DFT results

K3Na2ReO6 [C2/m] by r2SCAN → shortest Re–O bond length 1.90 angstrom, shortest Na–O bond length 2.40 angstrom, shortest K–O bond length 2.57 angstrom
RhYSi3 [I4mm, #107] by r2SCAN → shortest Rh–Si bond length 2.32 angstrom, shortest Y–Si bond length 3.05 angstrom